* (001)-oriented NpAu2Si2 surface in I4/mmm, top layer a half-occupied layer of Au, then Si: DFT (r2SCAN) out-of-plane displacement of outer gold atoms (positive away from the slab centre) -0.45 angstrom
* (11-21)-oriented LaPt3Al2 surface in P6/mmm, top layer a half-occupied layer of Pt, then LaPt2Al2: DFT (r2SCAN) out-of-plane displacement of outer platinum atoms (positive away from the slab centre) -0.54 angstrom